According to RPBE, PdTe2 in P-3m1 (+3.6% biaxial strain in the (0001) plane, other dimensions held) has a density of states within about 0.2 eV of the Fermi level of 0.496 states/eV per atom, a mean Fermi velocity of 5.609 10⁵ m/s, an energy relative to the unstrained cell of 25.76 meV/atom and a mean in-plane stress, positive in tension of 4.070 GPa.
According to r2SCAN+rVV10, AgCuNi2 in #216 has a density of states within about 0.2 eV of the Fermi level of 1.020 states/eV per atom, a mean Fermi velocity of 2.297 10⁵ m/s, a spin polarisation near the Fermi level of -66.17 % and a largest spin moment on one atom of 0.511 μB.
According to DFT-PBE, HfNaTeSe in R3m (at 8 GPa) has a density of states within about 0.2 eV of the Fermi level of 0.401 states/eV per atom and a mean Fermi velocity of 5.265 10⁵ m/s.
At the rev-vdW-DF2 level, WOTe in #187 (at the lattice parameters of WOSe) shows a density of states within about 0.2 eV of the Fermi level of 0.387 states/eV per atom.
According to GFN1-xTB (tight binding), Ge7C in P3m1 (-1.6% biaxial strain in the (0001) plane) has a density of states within about 0.2 eV of the Fermi level of 0.132 states/eV per atom, an energy relative to the unstrained cell of 5.648 meV/atom and a mean in-plane stress, positive in tension of -2.691 GPa.
At the DFT-PBE level, Ni2PdIrSi4 in #6 shows a density of states within about 0.2 eV of the Fermi level of 0.279 states/eV per atom.
At the DFT-PBE level, InBi in F-43m (-1.6% biaxial strain in the (110) plane) (remark: doubtful) shows a density of states within about 0.2 eV of the Fermi level of 0.114 states/eV per atom.
According to DFT-PBEsol, ordered In0.75Al0.25As in #47 (at the lattice parameters of In3AlSb4) has a density of states within about 0.2 eV of the Fermi level of 0.425 states/eV per atom.